amorphous InGaZnO4 (cooled at 3 K/ps), O atom (bonded to 3 In; 3.92 Å from the defect) at an O vacancy holding one H (charge +1; as H on metal; the missing O was bonded to 1 In, 1 Ga and 2 Zn; nearest metals Ga at 1.9 Å, Zn at 2.1 Å, Zn at 2.5 Å, In at 2.6 Å and Ga at 3.5 Å) / HSE06 on r2SCAN geometries (remark: such values missed their lab check; a learned potential made the glass) / C_Q(¹⁷O): 3.65 MHz